DFT results

hcp Hf (P63/mmc) / HSE06 / mass per unit volume 13.03 g/cm3 / formation energy with respect to competing phases 0 meV per atom; vs lab value: density = 13.1 g/cm³ (hcp, 293 K)
Sr23YbZr4O32 (Cmmm) / r²SCAN / mass per unit volume 4.91 g/cm3 / formation energy with respect to competing phases 26 meV per atom / cohesive energy of the solid 5.78 eV atom⁻¹